formula & case & method & remark & result \\
\hline
clean Ir(111) & O atom (in OS; bonded to S, and to Ir of the surface) of reacted SOCl2 (split into OS (on Ir) and 2 × Cl (on Ir)), at a coverage of 0.98/nm² & RPBE ΔSCF on r²SCAN+rVV10 geometries & not checked against measurements; other products may be lower & ΔE$_B$(O 1s) relative to S-bonded O in SOCl$_2$ gas with the surface's pre-adsorption work function added -3.52 eV \\
InGaZnO$_4$ in a low-density amorphous state at 5.24 g/cm³ & O atom (neighbours Ga at 1.81 Å (which has 4 O), Ga at 1.87 Å (4 O), In at 2.23 Å (6 O)), defect-free, melt-quenched sample 3 & HSE06 ΔSCF on r²SCAN geometries & not checked against measurements; a learned potential made the glass & E$_B$(O 1s) − ⟨E$_B$(O 1s, defect-free film)⟩ 0.18 eV \\
amorphous GaZnO_x (Ga/Zn = 1/5) & O atom (neighbours Zn at 1.90 Å (which has 3 O), Zn at 1.92 Å (3 O), Zn at 1.97 Å (4 O), Zn at 2.08 Å (4 O); 2.61 Å from the defect) at an O vacancy (charge +2; the missing O was bonded to 1 Ga and 3 Zn; nearest metals Zn at 2.3 Å, Zn at 2.4 Å, Ga at 2.7 Å, Zn at 2.7 Å and Zn at 3.2 Å) & r²SCAN ΔSCF & not checked against measurements; a learned potential made the glass; without the cell's charged background, about 0.2 eV higher per unit of positive charge & E$_B$(O 1s) − ⟨E$_B$(O 1s, defect-free film)⟩ 1.28 eV \\
bilayer of a-HfO$_2$ on top of a-In$_3$GaZn$_2$O$_8$ & O atom (bonded to 3 Hf at 1.99 to 2.61 Å and 1 Ag at 2.35 Å; bonded to the added Ag; 1.2 Å into the amorphous HfO2 from the interface) at interstitial Ag (charge +1; 0.5 Å into the amorphous In3GaZn2O8 from the interface) in a stack & PBEsol ΔSCF on HSE06 geometries & atoms' shifts narrowly missed their lab check; one small model of the interface; includes a wider rearrangement of the stack; atoms move off their sites; includes this model's interface dipole & O 1s core-electron binding energy shift (ΔCEBE), zeroed at the interior average of the amorphous In$_3$GaZn$_2$O$_8$ film without the defect 0.00 eV; initial-state contribution to the O 1s core-level shift relative to the mean line position inside defect-free amorphous In$_3$GaZn$_2$O$_8$ 0.07 eV; final-state shift ΔE$_{FS}$(O 1s) vs. the mean line inside a-In$_3$GaZn$_2$O$_8$ without the defect -0.07 eV \\